DFT results

Formula & Symmetry & System & Theory & Remark & Result & measured \\
\hline
MgCdGe2P4 & I-4, tetragonal & - & r2SCAN & - & bulk modulus B 73 GPa & - \\
LiSnP & R-3m & - & HSE06 & - & MFP below which phonons contribute 50% of κ_lat at room temperature (HSE06, BTE) 23.4 nm; HSE06-BTE ratio of four-phonon to total scattering for heat-conducting modes at room temperature 7.9 % & - \\
karrooite (MgTi2O5) & Cmcm, orthorhombic & - & r2SCAN & - & r2SCAN phonon thermal conductivity in the a direction at room temperature from Boltzmann transport theory 10.86 W/mK; lattice thermal conductivity along the b axis at room temperature (BTE, r2SCAN) 9.18 W/mK; lattice contribution to the c-axis thermal conductivity at room temperature from Boltzmann transport theory at the r2SCAN level 9.61 W/mK; phonon MFP at 50% of cumulative κ_L at room temperature from the Boltzmann transport equation with r2SCAN 69.3 nm; κ_L (avg., isotopically pure, 300 K, r2SCAN-BTE) 9.92 W/mK; τ_4ph⁻¹/τ_tot⁻¹ for heat-carrying modes (r2SCAN-BTE, T = 300 K) 7.6 % & - \\
YHf2N3 & P63/mmc & - & r2SCAN & - & cell volume per atom 12.6 A^3/atom & - \\
Ga2AlN3 & Cmc21, orthorhombic & - & r2SCAN & - & density 5.21 g/cc; formation energy ΔE_cp relative to the most competing phases 1 meV per atom; cohesive energy of the solid 4.90 eV per atom & - \\
Pb2SeS & R-3m & - & r²SCANh & - & cell volume per atom 28.0 A^3/atom & - \\
Sr5In2Bi6 & Pbam & - & r²SCAN+rVV10 & - & net spin moment 0.00 μ_B/atom & - \\
Bi4ZnO9 & P2/c & - & HSE06 & - & maximum directional lattice thermal conductivity κ_lat at room temperature (BTE with HSE06 force constants) 1.78 W/mK & - \\
CaIr2O6 & P-31m, trigonal & - & r2SCAN & - & computed smallest valence-to-conduction band separation at the same k-point 0.55 eV & - \\
Tb2Mo2C3 & C2/m & - & r2SCAN & - & cell volume per atom 14.9 A^3/atom & - \\
CaBi2Ta2O9 & Cmc21 & - & Boltzmann equation in r²SCAN & - & proportion of κ_L due to wave-like phonon tunnelling at room temperature (Boltzmann equation, r2SCAN) 41.00 %; κ_L anisotropy (max/min) at room temperature from the r²SCAN phonon BTE 2.08; lowest directional κ_L at room temperature (r2SCAN, phonon BTE) 0.88 W/mK; mean phonon Γ/ω at room temperature (r2SCAN BTE) 4.50 %; r²SCAN-calculated mean κ_ph at room temperature 1.51 W/mK & - \\
Mg2CrO4 & Fd-3m & - & r²SCAN+U & - & formation enthalpy -2.58 eV per atom & - \\
Pb3GeO5 & P21, monoclinic & (101) surface & r2SCAN & - & ionisation energy 5.52 eV & - \\
Rb2Sn2O3 & R-3m & - & strained cells' levels (r²SCAN, without spin-orbit coupling) & - & valence-band deformation potential 0.6 eV & - \\
MnP-type PdGe & Pnma & (101) surface & PBEsol & - & surface energy per unit area 1.30 J/m2 & - \\
Nd3GaO6 & Cmc21, orthorhombic & - & r2SCAN & - & r2SCAN phonon thermal conductivity in the a direction at room temperature from Boltzmann transport theory 4.41 W/mK; lattice thermal conductivity along the b axis at room temperature (BTE, r2SCAN) 3.77 W/mK; lattice contribution to the c-axis thermal conductivity at room temperature from Boltzmann transport theory at the r2SCAN level 5.84 W/mK; phonon MFP at 50% of cumulative κ_L at room temperature from the Boltzmann transport equation with r2SCAN 63.7 nm; κ_L (avg., isotopically pure, 300 K, r2SCAN-BTE) 4.71 W/mK; τ_4ph⁻¹/τ_tot⁻¹ for heat-carrying modes (r2SCAN-BTE, T = 300 K) 5.0 % & - \\
SrLaNiRuO6 & Pc, monoclinic & (010) surface & r2SCAN & - & surface energy per unit area 1.33 J/m2 & - \\
Ba3BiBO3 & P63/mmc, hexagonal & - & strained cells' levels (r²SCAN, without spin-orbit coupling) & - & valence-band deformation potential 1.9 eV & - \\
gamma2-Mn5Al8 & R3m, rhombohedral & - & r2SCAN & - & formation enthalpy -0.18 eV per atom & formation enthalpy = -40.8 kcal/mol (298 K) \\
ZnAlSbTe & Pmn21, orthorhombic & temperature: 600, bands: hse06, carriers: holes, doping: 19 & perturbation theory (r²SCAN) & - & ion-clamped dielectric constant passed to AMSET 9.0 & - \\
Y4Al2O & I4/mmm, tetragonal & - & r2SCAN & - & ρ_ph(300 K) along the best-conducting direction (r2SCAN, SOC-corrected where applicable) 85.84 micro-ohm cm & - \\
Er3Ni2Ga4 & C2/m, monoclinic & - & r2SCAN & 4f levels left out & computed band gap 0.00 eV & - \\
Mn2Rh & Cmcm & - & r2SCAN & - & cell volume per atom 13.9 A^3/atom & - \\
Zr2FeGe2 & C2/m, monoclinic & - & r2SCAN & - & median-to-maximum ratio of the plasma frequencies along the three principal axes 0.97; α_sol (flat surface) 48 %; light transmittance τ_v of a layer of thickness 10 nm under daylight illumination 26 %; Q_LSP (−ε′/ε″) at 633 nm 0.00; R(633 nm) 50 %; reflectance difference between polarizations at 633 nm 4 points & - \\
α-LuAlB4 & - & - & r2SCAN & - & width of the photon-energy range with indefinite permittivity 0.07 eV; metric chroma (C*) 4; L* colour parameter 74; a* 2; CIE b* 3; plasma energy (minimum over polarisation directions) 3.22 eV & - \\
Sc3Se2S2 & C2/m, monoclinic & - & G0W0 from r²SCAN & - & hot-electron lifetime at 2 eV (G0W0) 2.1 fs; inelastic mean free path of electrons at 2 eV from one-shot GW 0.3 nm; inelastic mean free path of electrons at 5 eV from one-shot GW 0.83 nm; G0W0 hole lifetime at 2 eV 20.1 fs; hole λ_inel (2 eV, G₀W₀) 5.7 nm & - \\
Pt2GaSb & P-6m2, hexagonal & - & r²SCAN+rVV10 & - & bulk modulus B 159 GPa & - \\
BaBi2O4 & C2/m & - & HSE06+D3 & - & computed smallest valence-to-conduction band separation at the same k-point 3.71 eV; computed E_gap with SO coupling 3.53 eV; density 8.05 g/cc; formation energy ΔE_cp relative to the most competing phases -11 meV per atom & - \\
Ta2S3 & P21/m, monoclinic & - & r²SCAN+rVV10 & - & formation enthalpy -1.18 eV per atom & - \\
Li4V7O12 & C2/m, monoclinic & - & HSE06, on the structure from r²SCAN+U & - & high-frequency dielectric constant 4.83 & - \\
La5Si3O13 & P63/m, hexagonal & gap: own, wavelength: 589, thickness: 500 & r²SCAN with independent particles and r²SCAN0's gap & - & difference in optical absorption threshold between polarizations 0.00 eV; α at λ = 589 nm 25.59 per μm; theoretical maximum solar cell efficiency for a film 500 nm thick 17.5 %; ion-clamped dielectric constant within the independent-particle approximation (IPA) 4.21 & - \\
LiMg2Ag2 & Cmcm, orthorhombic & (150) surface & r2SCAN & - & workfunction 3.70 eV & - \\